GaCu2Sc2 (space group #127) was studied in DFT (r2SCAN), where its N(EF) equals 0.70 per eV per atom.
FeCo5 (space group Cmmm) was studied in DFT (r2SCAN), where its heat of formation equals -0.01 eV atom⁻¹.
C13H10CrO5 (space group #2) was studied in r²SCAN+rVV10 shifted to the HSE06 gap, where its refractive index for 589 nm light polarised at an angle of 13° to the a-axis equals 1.91, its principal index of refraction at λ = 589 nm with vibration direction 25° from c equals 1.93 and its RI at 589 nm (vibration direction 6° from b) equals 2.09.
Within DFT (r2SCAN), BaSrAuZn (space group Amm2) is found to have a stiffness matrix element C11 of 51.4 GPa, a stiffness matrix element C12 of 24.0 GPa, a stiffness matrix element C13 of 22.3 GPa, a stiffness matrix element C22 of 41.4 GPa, a stiffness matrix element C23 of 22.0 GPa and a stiffness matrix element C33 of 33.4 GPa.
C4H3CuI2N2 (space group #14) was studied in r²SCAN+rVV10, where its calculated minimum direct energy gap equals 1.12 eV and its bandgap calculated with spin–orbit coupling (SOC) equals 0.93 eV.
InPt4Pd4 (space group #139) was studied in DFT (r2SCAN), where its plasma frequency ωp equals 5.51 eV, its root-mean-square Fermi velocity equals 4.01 ×10⁵ m/s, its resistivity–mean free path product (ρλ) equals 7.79 ×10⁻¹⁶ Ω m², its smallest principal plasma frequency equals 5.24 eV, its maximum plasma frequency equals 6.03 eV and its resistivity–mean free path product along the best axis equals 6.69 ×10⁻¹⁶ Ω m².
Within DFT (r2SCAN), LaPdZnGe2 (space group I-4m2) is found to have a bare intraband plasma frequency ħω_p of 4.15 eV, a minimum unscreened plasma energy over polarizations of 3.72 eV, a first (lowest) plasmon energy of 14.76 eV, an onset of interband transitions of 0.43 eV, a solar absorptivity of the opaque material of 46 % and a luminous transmittance T_lum for a 10 nm thin film of 26 %.
The 237Np Mössbauer effect in NpAgTl2Br8 (space group #10) was studied in DFT (r2SCAN), where its δ(Np) relative to NpAl2 equals -1 mm/s.
Y12Cu5Al (space group Immm) was studied in DFT (r2SCAN), where its number of electrons in occupied 4d states per Y atom equals 2.1, its centroid of the occupied Y 4d PDOS (EF = 0) equals -1.36 eV, its number of electrons in occupied 3d states per Cu atom equals 9.7, its centroid of the occupied Cu 3d PDOS (EF = 0) equals -3.39 eV, its number of electrons in occupied 3p states per Al atom equals 2.7 and its centroid of the occupied Al 3p PDOS (EF = 0) equals -1.50 eV.
Within DFT (r2SCAN), Nb2HfScC4 (space group #160) is found to have a number of electrons in occupied 3d states per Sc atom of 1.8, a number of electrons in occupied 5d states per Hf atom of 2.8, a number of electrons in occupied 4d states per Nb atom of 3.8, a number of electrons in occupied 2p states per C atom of 3.3 and a centroid of the occupied C 2p PDOS (EF = 0) of -3.28 eV.
Within DFT (r2SCAN), Ru3Ta (space group #139) is found to have a volume of 14.6 Å3/atom.
Within DFT (r2SCAN), VWMn4 (space group F-43m) is found to have a plasma frequency ωp of 2.76 eV, a root-mean-square Fermi velocity of 2.00 ×10⁵ m/s, a resistivity–mean free path product (ρλ) of 14.1 ×10⁻¹⁶ Ω m² and a spin polarization of the current of 29 %.
SrSnAs2O8 (space group #147) was studied in DFT (r2SCAN), where its K0 equals 50 GPa.
Within DFT (r2SCAN), Ir3Sr2Ge5 (space group #72) is found to have a volume of 19.0 Å3/atom.
In2AlVO6 (space group R3) was studied in r²SCAN+U, where its conduction-band density-of-states effective mass equals 0.49 mₑ, its conduction band effective density of states Nc at room temperature equals 8.7e+18 cm⁻³, its splitting between the lowest CB and the next like-spin CB equals 0.28 eV, its effective hole mass equals 5.6 mₑ, its DOS effective mass m*_DOS (holes) equals 6.4 mₑ and its effective DOS Nv (T = 300 K) equals 4e+20 cm⁻³.
Within r²SCAN+U, V3OF5 (space group C2/m) is found to have a K0 of 127 GPa.